Calculated properties

| formula | symmetry | theory | bulk modulus K [GPa] |
|---|---|---|---|
| RbGd2CuS4 | Cmcm, no. 63 | DFT (r2SCAN) | 56 |
| Th2CoC | Cmcm, no. 63 | DFT (r2SCAN) | 117 |
| NiCoO3 | R-3, no. 148 | DFT (r2SCAN) | 241 |
| AgCdGaTe3 | I-42d | DFT (r2SCAN) | 44 |
| Hf2Te | C2/m | r2SCAN+rVV10 | 89 |
| TbAgSb2 | P4/nmm, no. 129 | DFT (r2SCAN) | 71 |
| A15 Mo3Pt | Pm-3n | DFT (r2SCAN) | 282 |
| La2CoGaO6 | R-3, no. 148 | r2SCAN+U | 195 |